Calculated properties

| Compound | Case | Method | Bader charge on Na for defect charge state q = +2 [e] | Bader charge on Na for defect charge state q = 0 [e] | Bader charge on Na for defect charge state q = -2 [e] |
|---|---|---|---|---|---|
| cubic Sc₂O₃ | sodium-for-scandium substitution, on the 8a site with 6 O neighbours at a mean 2.12 Å | r²SCAN | 0.86 | 0.87 | 0.86 |